formula	symmetry	functional	result
Bi6FeNb3O18	P1, #1	r2SCAN+U	occupation n_6s per Bi atom 1.8; occupied Bi 6s band centre relative to the VBM -8.02 eV; occupation n_6p per Bi atom 1.3; occupied Bi 6p band centre relative to the VBM -3.49 eV; occupation n_3d per Fe atom 5.6; occupied Fe 3d band centre relative to the VBM -5.51 eV
Rb4I3Cl	Cmmm, #65	r2SCAN+rVV10	occupation n_4p per Rb atom 6.0; occupied Rb 4p band centre relative to the VBM -9.49 eV; occupation n_5p per I atom 5.7; occupied I 5p band centre relative to the VBM -0.60 eV; occupation n_3p per Cl atom 5.8; occupied Cl 3p band centre relative to the VBM -1.39 eV
Ba7Al(BO3)6	R-3, #148	r2SCAN meta-GGA	occupation n_5p per Ba atom 5.9; Ba 5p-band center vs. EF (occupied states) -10.46 eV; occupation n_3p per Al atom 0.8; Al 3p-band center vs. EF (occupied states) -5.07 eV; occupation n_2p per B atom 1.1; B 2p-band center vs. EF (occupied states) -3.90 eV
BaCu2Ga3	P6/mmm, #191	r2SCAN meta-GGA	occupation n_4p per Ga atom 2.5; Ga 4p-band center vs. EF (occupied states) -3.01 eV
Rb2NpO2Br4	C2/m, #12	r2SCAN+U	occupation n_4p per Rb atom 6.0; occupied Rb 4p band centre relative to the VBM -9.00 eV; occupation n_6d per Np atom 1.8; occupied Np 6d band centre relative to the VBM -2.82 eV; occupation n_5f per Np atom 3.9; occupied Np 5f band centre relative to the VBM -1.53 eV
Sc2Ir2Ga3Al	Cm, #8	r2SCAN meta-GGA	occupation n_3d per Sc atom 1.7; Sc 3d-band center vs. EF (occupied states) -2.22 eV; occupation n_5d per Ir atom 8.1; Ir 5d-band center vs. EF (occupied states) -2.90 eV; occupation n_4s per Ga atom 1.1; Ga 4s-band center vs. EF (occupied states) -6.99 eV
NaPb2IO6	Fm-3m	r2SCAN meta-GGA	occupation n_2p per O atom 5.0; occupied O 2p band centre relative to the VBM -2.10 eV
SnN2F2	Cm	r2SCAN+rVV10	occupation n_2p per F atom 5.6; occupied F 2p band centre relative to the VBM -3.70 eV
Ti5Si3N	P63/mcm, #193	r2SCAN meta-GGA	occupation n_3d per Ti atom 2.9; Ti 3d-band center vs. EF (occupied states) -2.07 eV; occupation n_3p per Si atom 3.1; Si 3p-band center vs. EF (occupied states) -3.10 eV; occupation n_2p per N atom 4.1; N 2p-band center vs. EF (occupied states) -4.86 eV
LiNiH3	Pm-3m	r2SCAN meta-GGA	occupation n_3d per Ni atom 8.9; Ni 3d-band center vs. EF (occupied states) -2.60 eV; occupation n_1s per H atom 1.3; H 1s-band center vs. EF (occupied states) -6.02 eV
EuVSi2O7	C2, #5	r2SCAN+U	occupation n_3p per Si atom 0.9; Si 3p-band center vs. EF (occupied states) -6.09 eV; occupation n_2p per O atom 5.1; O 2p-band center vs. EF (occupied states) -4.47 eV
SrZrPd2	P4/mmm, #123	r2SCAN meta-GGA	occupation n_4d per Zr atom 2.9; Zr 4d-band center vs. EF (occupied states) -2.57 eV; occupation n_4d per Pd atom 9.3; Pd 4d-band center vs. EF (occupied states) -3.37 eV
La4CuAu2Sb8	I-42m	r2SCAN+rVV10	occupation n_5d per La atom 2.2; La 5d-band center vs. EF (occupied states) -2.59 eV; occupation n_4f per La atom 0.2; La 4f-band center vs. EF (occupied states) -1.46 eV; occupation n_3d per Cu atom 9.8; Cu 3d-band center vs. EF (occupied states) -2.82 eV
Ti2Pd3Au3	R32	r2SCAN meta-GGA	occupation n_3d per Ti atom 2.8; Ti 3d-band center vs. EF (occupied states) -2.01 eV; occupation n_4d per Pd atom 9.3; Pd 4d-band center vs. EF (occupied states) -2.87 eV; occupation n_5d per Au atom 9.6; Au 5d-band center vs. EF (occupied states) -4.85 eV
PdAsS	Pca21, #29	r2SCAN meta-GGA	occupation n_4d per Pd atom 9.0; Pd 4d-band center vs. EF (occupied states) -3.89 eV; occupation n_4s per As atom 1.7; As 4s-band center vs. EF (occupied states) -11.26 eV; occupation n_4p per As atom 3.1; As 4p-band center vs. EF (occupied states) -4.33 eV
Rb2PbP4O12	I-4, #82	r2SCAN meta-GGA	occupation n_3p per P atom 1.2; occupied P 3p band centre relative to the VBM -5.80 eV; occupation n_2p per O atom 5.0; occupied O 2p band centre relative to the VBM -3.03 eV
LaCe3Ti4O12	Pm, #6	r2SCAN+U	occupation n_5d per La atom 1.2; occupied La 5d band centre relative to the VBM -5.59 eV; occupation n_4f per La atom 0.2; occupied La 4f band centre relative to the VBM -4.44 eV; occupation n_5d per Ce atom 1.2; occupied Ce 5d band centre relative to the VBM -5.59 eV
KAcO2	R-3m, #166	r2SCAN meta-GGA	occupation n_3p per K atom 5.9; occupied K 3p band centre relative to the VBM -12.74 eV; occupation n_6d per Ac atom 1.1; occupied Ac 6d band centre relative to the VBM -1.41 eV; occupation n_5f per Ac atom 0.4; occupied Ac 5f band centre relative to the VBM -0.91 eV
La2Ni2Sb	P4/mbm, #127	r2SCAN meta-GGA	occupation n_5d per La atom 2.3; La 5d-band center vs. EF (occupied states) -2.40 eV; occupation n_4f per La atom 0.2; La 4f-band center vs. EF (occupied states) -1.48 eV; occupation n_3d per Ni atom 8.9; Ni 3d-band center vs. EF (occupied states) -1.65 eV
Co5Zn2GeB2	P4/mbm	r2SCAN meta-GGA	occupation n_3d per Co atom 8.0; Co 3d-band center vs. EF (occupied states) -2.00 eV; occupation n_3d per Zn atom 10; Zn 3d-band center vs. EF (occupied states) -7.41 eV; occupation n_4s per Ge atom 1.4; Ge 4s-band center vs. EF (occupied states) -10.10 eV
CuRhGeS4	Imma, #74	r2SCAN meta-GGA	occupation n_3d per Cu atom 9.7; occupied Cu 3d band centre relative to the VBM -1.98 eV; occupation n_4d per Rh atom 7.8; occupied Rh 4d band centre relative to the VBM -2.90 eV; occupation n_4s per Ge atom 1.3; occupied Ge 4s band centre relative to the VBM -9.28 eV
Ca2N	Fd-3m, #227	r2SCAN meta-GGA	occupation n_2p per N atom 4.9; N 2p-band center vs. EF (occupied states) -2.44 eV
MnRuRhSb	F-43m, #216	r2SCAN meta-GGA	occupation n_5s per Sb atom 1.4; Sb 5s-band center vs. EF (occupied states) -11.41 eV; occupation n_5p per Sb atom 3.3; Sb 5p-band center vs. EF (occupied states) -5.41 eV
Pu7AsBr12	R-3, #148	r2SCAN+U	occupation n_6d per Pu atom 1.4; occupation n_5f per Pu atom 5.8; Pu 5f-band center vs. EF (occupied states) -0.97 eV; occupation n_4s per As atom 1.3; As 4s-band center vs. EF (occupied states) -10.88 eV; occupation n_4p per As atom 3.7